{"formula": "amorphous InGaZnO4 of low density (5.53 g/cm³)", "case": "O atom (bonded to 1 Ga and 2 Zn; to 1 In, 1 Ga and 2 Zn without the defect; 2.67 Å from the defect) at an O vacancy (charge +2; the missing O was bonded to 1 Ga and 2 Zn; nearest metals Zn at 2.3 Å, Ga at 2.3 Å, Ga at 3.0 Å, Zn at 3.2 Å and Ga at 3.8 Å)", "xc": "DFT (r2SCAN)", "remark": "not checked against measurements; a learned potential made the glass; includes a lasting rearrangement of the glass; without the cell's charged background, about 0.2 eV higher per unit of positive charge; with the core hole its sign may differ", "O 1s binding energy shift in the initial-state approximation, relative to the O mean in the pristine film [eV]": -0.16, "initial-state oxygen 1s core-electron binding energy minus that of the same atom without the defect [eV]": -0.14}
{"formula": "amorphous indium gallium zinc oxide with an atomic ratio of In:Ga:Zn = 5:1:6", "case": "O atom (bonded to 2 In and 2 Zn; 3.74 Å from the defect) at an O vacancy holding two H (charge +2; as one H on metal and a hydroxyl; the missing O was bonded to 2 In and 1 Ga; nearest metals Ga at 1.7 Å, In at 2.1 Å, Zn at 3.2 Å, In at 3.3 Å and Zn at 3.4 Å)", "xc": "DFT (r2SCAN)", "remark": "not checked against measurements; a learned potential made the glass; without the cell's charged background, about 0.2 eV higher per unit of positive charge; with the core hole its sign may differ", "O 1s binding energy shift in the initial-state approximation, relative to the O mean in the pristine film [eV]": 0.01, "initial-state oxygen 1s core-electron binding energy minus that of the same atom without the defect [eV]": 0.00}
{"formula": "amorphous indium gallium zinc oxide with an atomic ratio of In:Ga:Zn = 3:1:2", "case": "O atom (bonded to 1 In, 1 Ga and 2 Zn; 3.10 Å from the defect) at interstitial H (charge -1; as H on metal; nearest metals Zn at 1.7 Å, In at 2.0 Å, Ga at 2.9 Å, Zn at 2.9 Å and Zn at 3.2 Å)", "xc": "DFT (r2SCAN)", "remark": "not checked against measurements; a learned potential made the glass; usually not the lowest form at this charge; without the cell's charged background, about 0.2 eV higher per unit of positive charge; with the core hole its sign may differ", "O 1s binding energy shift in the initial-state approximation, relative to the O mean in the pristine film [eV]": 0.44, "initial-state oxygen 1s core-electron binding energy minus that of the same atom without the defect [eV]": 0.02}